Al5Fe3O12 in C2/m | r²SCAN+U | mean electron effective mass: 27.00 m_e
CeLa2Na3Te6 in C2/m | r²SCAN+rVV10 | formation energy: -1.6 eV/atom
TcRb2F6 in P-3m1 | DFT-r2SCAN | hole mass (in the ab plane): 21 m_e
Sn7Pd4La3 in C2/m | DFT-r2SCAN | electrons per atom (filled shells, La 5d): 2.2 | band centre from the Fermi level (filled shells, La 5d): -2.49 eV | electrons per atom (filled shells, La 4f): 0.2 | band centre from the Fermi level (filled shells, La 4f): -1.63 eV | electrons per atom (filled shells, Pd 4d): 9.3 | band centre from the Fermi level (filled shells, Pd 4d): -3.40 eV
Sn2O(CO3) in P212121 | DFT-r2SCAN | electrons per atom (filled shells, O 2p): 4.8 | band centre from the valence band top (filled shells, O 2p): -4.09 eV
AlGa2Sc5 in I4/mcm | DFT-r2SCAN | states at the Fermi level per eV per atom of its element (Sc 3d): 0.95 | states at the Fermi level per eV per atom of its element (Ga 4s): 0.022 | states at the Fermi level per eV per atom of its element (Ga 4p): 0.27 | states at the Fermi level per eV per atom of its element (Al 3p): 0.15
PbMnF4 in C2/c | r²SCAN+U | electrons per atom (filled shells, F 2p): 5.7 | band centre from the valence band top (filled shells, F 2p): -4.23 eV
Zr2ScB6 in P6/mmm | DFT-r2SCAN | plasma frequency: 5.19 eV | rms Fermi velocity: 8.01 ×10⁵ m/s | resistivity times mean free path: 14.8 ×10⁻¹⁶ Ω m² | lowest plasma frequency: 4.85 eV | highest plasma frequency: 5.35 eV | resistivity times mean free path along best axis: 13.9 ×10⁻¹⁶ Ω m²
C12H12N2Te2 in P-1 | r²SCAN+rVV10 | electrons per atom (filled shells, C 2p): 2.8 | band centre from the valence band top (filled shells, C 2p): -5.74 eV | electrons per atom (filled shells, H 1s): 0.7 | band centre from the valence band top (filled shells, H 1s): -6.40 eV | electrons per atom (filled shells, N 2p): 3.4 | band centre from the valence band top (filled shells, N 2p): -4.62 eV
Zn2Y7Te2 in Imm2 | DFT-r2SCAN | states at the Fermi level per eV per atom of its element (Y 4d): 0.92 | states at the Fermi level per eV per atom of its element (Zn 3d): 0.017 | states at the Fermi level per eV per atom of its element (Te 5s): 0.008 | states at the Fermi level per eV per atom of its element (Te 5p): 0.044
TlK in P63/mmc | DFT-r2SCAN | nearest neighbours (Tl–Tl): 3.10 Å | nearest neighbours (K–Tl): 3.68 Å
Ga5RuMg4 in I4mm | DFT-r2SCAN | nearest neighbours (Ru–Ga): 2.30 Å | nearest neighbours (Mg–Ga): 2.85 Å
BiSr4NTe in I4mm | r²SCAN+rVV10 | quadrupole coupling size (N): 0.996 MHz | highest NQR line (N): 0.747 MHz | field gradient Vzz (Te): -6.49 ×10²¹ V/m² | field gradient's asymmetry (Te): 0.00
PdRhMgSb in F-43m | DFT-r2SCAN | plasma frequency: 5.68 eV | rms Fermi velocity: 5.74 ×10⁵ m/s | resistivity times mean free path: 9.10 ×10⁻¹⁶ Ω m²
Co2Sc2Pa in Immm | DFT-r2SCAN | states at the Fermi level per eV per atom of its element (Pa 6d): 0.77 | states at the Fermi level per eV per atom of its element (Pa 5f): 0.57 | states at the Fermi level per eV per atom of its element (Sc 3d): 0.80 | states at the Fermi level per eV per atom of its element (Co 3d): 0.55
NaTi8O13 in P1 | r²SCAN+U | formation energy: -3.1 eV/atom
NbTaTi2C4 in P2/m | DFT-r2SCAN | field gradient Vzz (Ta): -2.44 ×10²¹ V/m² | field gradient's asymmetry (Ta): 0.14 | quadrupole coupling size (Ta): 187 MHz | highest NQR line (Ta): 40.0 MHz | field gradient Vzz (Nb): -0.97 ×10²¹ V/m² | field gradient's asymmetry (Nb): 0.17
AgLi2Br3 in Imm2 | r²SCAN + spin-orbit coupling | valence spin splitting: 0.00 meV | conduction spin splitting: 0.00 meV
LaIrAl2 in Cmcm | DFT-r2SCAN | permittivity at 633 nm (ε1): -1.9 | permittivity at 633 nm (ε2): 17
Zr4AgZn in P4/mmm | DFT-r2SCAN | absorption of a small sphere in water (400 to 700 nm): 13 μm²/μm³ | absorption of a small sphere in water (700 to 1350 nm): 4.1 μm²/μm³
RhZnSr2O6 in P21/c | DFT-r2SCAN | distance to the next valence band of its spin: 0.00 eV
Ga3PtSr2 in P-6m2 | DFT-r2SCAN | reflectance (450 nm): 49 % | reflectance (550 nm): 55 % | reflectance (633 nm): 47 % | reflectance (650 nm): 47 %
Au3CuLa2 in Fmmm | DFT-r2SCAN | permittivity at 633 nm (ε1): -8.5 | permittivity at 633 nm (ε2): 6.9
C2H5O5P in P212121 | r²SCAN+rVV10 shifted to the HSE06 gap | refractive index at long wavelengths: 1.60 | electronic permittivity: 2.55 | refractive index at 589 nm: 1.61 | birefringence at long wavelengths: 0.136 | birefringence at 589 nm: 0.141 | Abbe number: 72